Simulation summary

Sc2Pt2In in Immm
functional: DFT (r2SCAN)
plasma frequency: 3.95 eV
rms Fermi velocity: 4.97 ×10⁵ m/s
resistivity times mean free path: 17.8 ×10⁻¹⁶ Ω m²
lowest plasma frequency: 2.22 eV
highest plasma frequency: 5.22 eV
resistivity times mean free path along best axis: 11.5 ×10⁻¹⁶ Ω m²

Tl2Mn2SnS6 in C2/m
functional: DFT (r2SCAN)
plasma frequency: 1.89 eV
rms Fermi velocity: 3.01 ×10⁵ m/s
resistivity times mean free path: 44.9 ×10⁻¹⁶ Ω m²
lowest plasma frequency: 1.25 eV
highest plasma frequency: 2.53 eV
resistivity times mean free path along best axis: 28.3 ×10⁻¹⁶ Ω m²

BaHgSnS4 in Pnn2
functional: r²SCAN+rVV10
nearest neighbours (Sn–S): 2.35 Å
nearest neighbours (Hg–S): 2.39 Å
nearest neighbours (Ba–S): 3.21 Å

La4Cu4O4SeS3 in P4mm
functional: DFT (r2SCAN)
shear modulus: 42.5 GPa
Young's modulus: 110 GPa
Poisson ratio: 0.29
density: 6.32 g/cm³
hydrostatic bulk modulus: 86.1 GPa
universal anisotropy index: 0.34

Sb3O4F in P2_1/c, 121Sb Mössbauer spectrum
functional: DFT (r2SCAN)
mean isomer shift against InSb: -3.81 mm/s

RbBiBe2Cl8 in R-3
functional: r²SCAN+rVV10
field gradient Vzz (Rb): 1.96 ×10²¹ V/m²
field gradient's asymmetry (Rb): 0.00
quadrupole coupling size (Rb): 6.31 MHz
highest NQR line (Rb): 3.16 MHz
field gradient Vzz (Bi): -1.03 ×10²¹ V/m²
field gradient's asymmetry (Bi): 0.00

Y3Co2Sn3 in Cmcm
functional: DFT (r2SCAN)
volume: 22.4 Å³ per atom

Ce3AuS6 in Cmc2_1
functional: DFT (r2SCAN)
electron density of states mass: 20 m_e
effective density of conduction states at 300 K: 2.3e+21 per cm³
distance to the next conduction band of its spin: 0.11 eV
hole density of states mass: 18 m_e
effective density of valence states at 300 K: 2e+21 per cm³
distance to the next valence band of its spin: 0.36 eV

strontium selenogallate in Cccm
functional: r²SCAN+rVV10
mean Bader charge (Sr): 1.56 e
mean Bader charge (Ga): 1.08 e
mean Bader charge (Se): -0.93 e

ScNiRhPd in Pmmm
functional: DFT (r2SCAN)
formation energy: -0.60 eV per atom

Rb2EuGaSi4O12 in C2/c
functional: DFT (r2SCAN)
net magnetic moment: 0.30 μB per atom

Sr3Ac2UN6 in C2/m
functional: DFT (r2SCAN)
volume: 18.6 Å³ per atom